We ran HSE06 on cubic ordered InAs0.75P0.25 [P-43m] and found that its theoretical band gap E_g is 0.7 eV. We ran DD-r2SCANH with spin-orbit coupling on tetragonal Al2GeTe [I-42d] and found that its theoretical band gap E_g is 1.6 eV. We ran r²SCAN on cubic BaAu4Sn12 [Im-3] and found that its theoretical band gap E_g is 0.0 eV. We ran HSE06 on CsBiF6 [R-3] and found that its theoretical band gap E_g is 5.3 eV. When chalcopyrite AgAlSe2 [I-42d] is calculated with HSE06, the theoretical band gap E_g is 2.3 eV. Measurements on it find a band gap of 2.55 eV (chalcopyrite). When tetragonal Ag2BeGeSe4 [I-4] is calculated with HSE06, the theoretical band gap E_g is 1.7 eV. We ran HSEsol on monoclinic Ca2Bi2O5 [P2_1/m] and found that its theoretical band gap E_g is 3.0 eV. When Cu3TaTeSe2S [Cm] is calculated with r²SCAN, the theoretical band gap E_g is 1.6 eV. When cubic Dy3Ag3Bi4 [I-43d] is calculated with r²SCAN (remark: 4f levels left out), the theoretical band gap E_g is 0.7 eV. We ran GW (G0W0@r2SCAN) on triclinic (NH4)2C4O6N8·2H2O [P-1] and found that its theoretical band gap E_g is 4.6 eV. We ran r2SCAN+rVV10 on monoclinic Sc8Te3 [C2/m] and found that its theoretical band gap E_g is 0.0 eV. When monoclinic LiSr2ReN4 [P2_1/m] is calculated with HSE06, the theoretical band gap E_g is 2.9 eV. We ran DD-RSH-CAM with spin-orbit coupling on orthorhombic HfO2 [Pbcn] and found that its theoretical band gap E_g is 7.7 eV. In experiments on HfO2 (phase not stated), the band gap is 6.0 eV (gate dielectric). When orthorhombic BaGd2NiO5 [Immm] is calculated with r2SCAN+U+rVV10, the theoretical band gap E_g is 2.5 eV. When monoclinic Ga2Al2GeO8 [C2/m] is calculated with HSE06, the theoretical band gap E_g is 5.0 eV. We ran PBE0 on rhombohedral Mg8Sc15CrO32 [R-3m] and found that its theoretical band gap E_g is 5.7 eV. We ran HSE06 on trigonal ordered Rb1.5Na0.5WO4 [P-3m1] and found that its theoretical band gap E_g is 6.6 eV. We ran DD-r2SCANH with spin-orbit coupling on monoclinic ordered AgAlTe1.5S0.5 [C2] and found that its theoretical band gap E_g is 2.4 eV. When BiScS3 [R3c] (start: r²SCAN) is calculated with GW (G0W0@r2SCAN), the theoretical band gap E_g is 2.6 eV. We ran evGW0 on monoclinic LaC2IO6 [C2/c] and found that its theoretical band gap E_g is 6.0 eV. When orthorhombic BaPd2In3 [Cmcm] is calculated with r²SCAN, the theoretical band gap E_g is 0.0 eV. When orthorhombic CsYF4 [Cmcm] is calculated with r²SCAN, the theoretical band gap E_g is 7.1 eV. When monoclinic Tl2ZrO3 [P2_1/m] is calculated with HSE06, the theoretical band gap E_g is 2.1 eV. When Ga2TeS2 [Cc] is calculated with HSE06, the theoretical band gap E_g is 1.4 eV. We ran HSE06 on BaAg3Te3 [Immm] and found that its theoretical band gap E_g is 0.0 eV. We ran HSE06 on cristobalite-type BAsO4 [I-4] and found that its theoretical band gap E_g is 7.0 eV. When rhombohedral Sc2(CN2)3 [R-3c] is calculated with r2SCANh, the theoretical band gap E_g is 4.5 eV. We ran r2SCAN+rVV10 on orthorhombic K3Ag4Te4 [Pbam] and found that its theoretical band gap E_g is 0.0 eV. We ran HSE06 on triclinic Hg3Cd8OsSe12 [P1] and found that its theoretical band gap E_g is 0.1 eV. When orthorhombic perovskite YbVO3 is calculated with HSE06, the theoretical band gap E_g is 1.4 eV. We ran r²SCAN on tetragonal Zn2SnS4 [I-42m] and found that its theoretical band gap E_g is 2.2 eV. We ran HSE06 on CrVO4-type InPO4 and found that its theoretical band gap E_g is 4.5 eV. As measured, it has a band gap of 3.8 eV.